We ran HSE06 on platinum at an interstitial site in alpha-Ga₂O₃ and found that its distance from the Pt atom to its nearest neighbour, O (charge +2) is 1.99 Å and its distance from the Pt atom to its nearest neighbour, O (charge 0) is 1.93 Å.
When the vapor-phase conversion of Rh(CH₂CHCH₂)(CO)₂ into RhH(CH₂CHCH₂)(SH)(CO)₂ via H₂S oxidative addition is calculated with CCSD(T)//ωB97X-D3(BJ) (remark: the same calculation in ωB97M-V missed its lab check on transition metals' reaction enthalpies; a species has a lower, rearranged form; the path may end in a higher isomer of the product), the reaction enthalpy at 298 K is 10.3 kJ/mol.
We ran r2SCAN on a Ga atom (bonded to 4 O; 3.20 Å from the defect) at an O vacancy holding two H (charge +2; as one H on metal and a hydroxyl; the missing O was bonded to 4 Zn; nearest metals Zn at 1.8 Å, Zn at 2.1 Å, Zn at 2.7 Å, Zn at 2.9 Å and Ga at 3.5 Å) in amorphous indium gallium zinc oxide with an atomic ratio of In:Ga:Zn = 1:3:6 (remark: such values missed their lab check; a learned potential made the glass) and found that its quadrupole coupling C_Q of ⁷¹Ga is -15.9 MHz and its field-gradient asymmetry η is 0.51.
We ran rev-vdW-DF2 on CH₃ adsorbed on Ir(211) with an F precoverage of 12.8 nm⁻² (surface cell area 1.09 nm²) (remark: this method missed its lab check on clean surfaces; the layer rearranges into a higher form than its reference, and a lower one may exist) and found that its adsorption energy (negative if bound) is -2.04 eV and its change in adsorption energy from the clean surface (positive if weaker) is 0.67 eV.